When a (100) slab of TaNbCN in Pmm2 (7.8 Å film) is calculated with PET-OMat-S (machine-learned potential), the specific surface energy is 2.40 J m-2.

We ran PBEsol+D3 on the (11-20) surface of Mg3ZnS4 in R-3m (3.6 Å film) and found that its electron affinity χ is 2.81 eV.

We ran SevenNet-l3i5 (machine-learned potential) on the (010) surface of PtZnGa2Al2 in R3m (4.2 Å film) and found that its specific surface energy is 0.93 J m-2.

When Ta₃CN₂ in Amm2 is calculated with PBEsol, the mean atomic volume is 11.5 Å³/atom.

When a neutral Vac_Ge center (site 3 of 3) in Ge₃Si₃N₈ in Pm (28-atom cell) is calculated with PBEsol, the average nearest-neighbor outward relaxation at the defect site is 0.087 angstrom and the greatest distance moved by any host atom is 0.155 angstrom.

When TiGeSi in Fdd2 is calculated with PET-OMAD-S (machine-learned potential), the mean atomic volume is 14.6 Å³/atom.

When TiNiSi₄ in R3̄m is calculated with RPBE, the calculated band gap E_g is 0.00 eV.

We ran PET-OMAD-S (machine-learned potential) on a (100) slab of TiMoN in I4̄m2 (8.5 Å film) and found that its specific surface energy is 1.89 J m-2.

We ran PBE on Bi₂SeS₂ in Pnma and found that its average electron effective mass is 0.37 mₑ.

We ran PBEsol on a Si_As center (site 2 of 2) in CrAsBr in R3m (25% Si) and found that its a is 7.073 angstrom, its lattice constant c is 17.08 angstrom, its mean dopant–neighbour distance over the 3 closest atoms is 2.408 angstrom and its ΔV/V (per-atom volumes) is -0.333 %.

When a 2D form of Sn₂PtSSe₅ in Cm (1 layer) is calculated with r²SCAN (remark: doubtful), the hole effective mass (harmonic mean over directions) is 0.695 mₑ.

When a (112̄0) slab of InScSe₃ in P6₃/mmc (8.6 Å film) is calculated with rev-vdW-DF2, the calculated band gap E_g is 0.99 eV.

When TaNbO₅ in P2/m is calculated with PBE, the a is 3.861 angstrom, the b lattice parameter is 7.770 angstrom and the lattice constant c is 6.849 angstrom.

When a Zr_La center in LaCuOSe in P4/nmm (1 in 8) is calculated with SevenNet-l3i5 (machine-learned potential), the energy of substitution is 1.57 eV.

We ran PBEsol on a (010) slab of Fe₃Co₂ in Fmmm (7.9 Å film) and found that its magnetic moment per atom is 2.23 μB per atom.

We ran HSE06@PBE on a 2D form of GeBiSbTe₄ in Pm (1 layer) (remark: doubtful) and found that its electron affinity χ is 4.66 eV.